Relaxed structures from a DFT study of the reaction SiH3Cl* → SiH2Cl* + H* on Ni-terminated δ-Ni2Si(100) (axes b < a < c) precovered with 5.7 CO per nm²

They can include metastable forms and reference structures, such as a clean host or a free molecule. Learned potentials proposed many of the starting structures, and made any amorphous part.

A slab (C6Ni48O6Si24), relaxed in rev-vdW-DF2 with the first 32 atoms held:
84
Lattice="10.2355 0 0 -0.551 10.2207 0 0 0 22.5" pbc="T T F"
Ni 0.311 1.679 6
Ni 7.85 4.234 6
Ni 5.154 6.789 6
Ni 2.457 9.344 6
Ni 4.737 0.949 6.646
Ni 2.041 3.504 6.646
Ni 9.58 6.059 6.646
Ni 6.883 8.614 6.646
Si 9.008 0.055 6.872
Si 6.311 2.61 6.872
Si 3.615 5.165 6.872
Si 0.918 7.72 6.872
Si 2.542 1.332 7.232
Si -0.155 3.887 7.232
Si 7.384 6.443 7.232
Si 4.687 8.998 7.232
Ni 8.507 2.226 7.459
Ni 5.81 4.782 7.459
Ni 3.114 7.337 7.459
Ni 0.417 9.892 7.459
Ni 6.777 0.401 8.104
Ni 4.081 2.956 8.104
Ni 1.384 5.511 8.104
Ni 8.923 8.067 8.104
Ni 0.762 2.154 8.508
Ni 8.3 4.709 8.508
Ni 5.604 7.264 8.508
Ni 2.907 9.819 8.508
Ni 9.268 0.329 9.154
Ni 6.571 2.884 9.154
Ni 3.874 5.439 9.154
Ni 1.178 7.994 9.154
Si 4.998 1.234 9.321
Si 2.311 3.78 9.321
Si 9.848 6.34 9.301
Si 7.149 8.898 9.301
Si 8.758 2.481 9.735
Si 3.354 7.602 9.734
Si 0.649 10.137 9.745
Si 6.041 5.026 9.795
Ni 2.765 1.567 9.907
Ni 0.103 4.153 9.895
Ni 7.631 6.703 9.893
Ni 4.939 9.269 9.895
Ni 4.486 3.384 10.515
Ni 7.243 0.938 10.678
Ni 1.896 6.006 10.678
Ni 9.393 8.564 10.664
Ni 0.248 1.603 11.079
Ni 7.87 4.158 11.08
Ni 5.075 6.805 11.081
Ni 2.384 9.277 11.079
Ni 4.675 0.883 11.53
Ni 1.979 3.438 11.53
Ni 9.531 6.006 11.498
Ni 6.833 8.562 11.498
Si 0.824 7.613 12.142
Si 8.354 10.176 12.142
Si 2.492 1.28 12.209
Si 6.214 2.509 12.21
Si -0.204 3.816 12.164
Ni 5.75 4.718 12.219
Si 3.519 5.063 12.211
Si 7.316 6.37 12.174
Si 4.619 8.944 12.164
Ni 8.484 2.182 12.632
Ni 3.07 7.312 12.633
Ni 0.371 9.844 12.595
Ni 4.011 2.882 12.859
Ni 6.672 0.281 13.002
Ni 1.27 5.399 13.002
Ni 8.811 7.948 12.986
C 0.553 10.041 14.345
C 8.717 2.372 14.377
C 3.237 7.565 14.378
C 0.997 5.252 14.746
C 8.593 7.718 14.729
C 5.989 10.219 14.746
O 8.871 2.48 15.512
O 3.323 7.737 15.512
O 0.66 10.163 15.484
O 0.808 5.156 15.877
O 8.445 7.558 15.858
O 5.905 10.022 15.876
